Computed values

MgPtCuTl (F-43m, No. 216) by r2SCAN => mass density 11.99 g/cm3, average nearest-neighbor distance ⟨dNN⟩ 2.799 Å, a-axis length 6.464 Å, ⟨dNN⟩ (Tl site, 8-fold coordination) 2.799 Å